| Compound | Symmetry | Method | Result |
|---|---|---|---|
| CrB-type VB | Cmcm | DFT (r2SCAN) | aggregate shear-wave velocity VS 6.569 km s⁻¹; Debye temperature from elastic constants 1035 K |
| silver nitrate | R-3c | DFT (r2SCAN) | Γ-point frequency of the computational cell's topmost phonon branch 1344 cm^-1 |